First-principles data

Formula  Symmetry  System  Theory  Remark  Isotropic hyperfine parameter a(⁶⁹Ga) [MHz]  ⁶⁹Ga anisotropic hyperfine parameter b (A∥ = a + 2b) [MHz]
wurtzite GaN  P63mc  Mn on Ga's site next to Sn on Ga's site, charge 0, spin 5/2, about C1 symmetry, nucleus: Ga with 4 N at 1.90 to 1.96 Å, 3.14 Å from the atom with the most spin  r²SCAN on HSE06 geometries  the isotropic part lacks core polarization; in a test radical the isotropic part was over 25% off the all-electron value  9.72  0.56
monoclinic Ga2O3  -  complex formed by indium substituting for gallium and calcium substituting for gallium (In_Ga–Ca_Ga), charge 0, spin 1/2, on the Ga site with 6 O at a mean 2.00 Å and the Ga site with 6 O at a mean 2.00 Å, about C1 symmetry, nucleus: Ga with 6 O at 1.94 to 2.08 Å, 4.39 Å from the atom with the most spin  HSE  the isotropic part lacks core polarization  -8.92  0.74